First-principles data

Q: What does B3LYP-D4/C-PCM with 12 explicit outer waters give for the neutral complex [As(H$_2$PO$_4$)(OH)$_2$] in water (trigonal pyramidal, singlet, ligand bound by 1 phosphoryl O, protonated at phosphoryl O ×2; ligand, in any protonation state: phosphate)?
A: The mean bond length from As to the ligand's phosphoryl O is 1.907 Å, the mean bond length from As to hydroxide is 1.792 Å, the number of hydrogen bonds donated to the outer waters is 3 and the number of hydrogen bonds accepted from the outer waters is 5.

Task: estimate the B3LYP-D4/C-PCM with 12 explicit outer waters result for aqueous-phase [As(HPO$_4$)(OH)$_2$]− (trigonal pyramidal, singlet, ligand bound by 1 phosphoryl O, protonated at phosphoryl O; ligand, in any protonation state: phosphate).
Answer: mean bond length from As to the ligand's phosphoryl O 1.877 Å, mean bond length from As to hydroxide 1.797 Å, number of hydrogen bonds donated to the outer waters 2 and number of hydrogen bonds accepted from the outer waters 7